DFT results

B3PW91 run on hexagonal GaS, zirconium incorporated on the gallium sublattice, 1 in 16 finished: calculated largest spacing between adjacent energy levels near the Fermi level = 1.446 eV, calculated highest occupied to lowest unoccupied eigenvalue gap = 0.000 eV, total magnetic moment per cell = 1 μB, maximum local spin moment = 0.519 μB [lab value: undoped GaS (P63/mmc): band gap = 2.4 eV (approximate)]
HSE run on Mn2Rh3Ge, (010) film, about 13 Å thick (on the ordered crystal's own axes), with Cr for the outermost Mn finished: DOS within ~0.2 eV of EF = 0.286 states/eV per atom, spin polarization near the Fermi level = 16.98 %, maximum local spin moment = 4.198 μB
r²SCAN run on ordered CaSn0.75Ge0.25N2 (space group R-3m), neutral calcium vacancy defect (site 2 of 2), 32-atom cell, from the pure elements finished: E_form = 6.3 eV
HSE run on Zr5Ge3 (space group P6_3/mcm), hafnium incorporated on the zirconium sublattice (15-fold site), 1 in 20 finished: substitution energy = 0.3 eV
GGA-PBEsol run on Hf2TiS6, neutral sulfur vacancy defect in a sheet, 36-atom cell, from the pure elements (remark: doubtful) finished: E_form = 2.4 eV
GGA-PBEsol run on NaAsS2(001) (space group C2/c), 8.2 Å film finished: surface energy per unit area = 0.2 J m-2
EAM (force field) run on Cu8TiPt2 (space group Cm) finished: V/N = 12 A^3/atom
MS-PBEl run on WRh2Al (space group P4/mmm) finished: DOS within ~0.4 eV of EF = 0.347 states/eV per atom
r²SCAN run on Pd2Ge (space group P31m), bismuth incorporated on the germanium sublattice (site 1 of 2), 1 in 9 finished: DOS within ~0.4 eV of EF = 0.207 states/eV per atom
SCAN+rVV10 run on Ag3Cu (space group P-6m2) (remark: doubtful) finished: DOS within ~0.4 eV of EF = 0.297 states/eV per atom
r²SCAN run on ordered Rb0.5K1.5NaAs (space group P3m1), neutral rubidium vacancy defect, 32-atom cell finished: mean outward relaxation of the nearest neighbours around the defect = -0.199 Å, largest atomic shift in the host crystal = 0.573 Å
SCAN run on BeCdSe2(110) (space group I-42d), 8.0 Å film finished: E_vac − E_CBM = 3.6 eV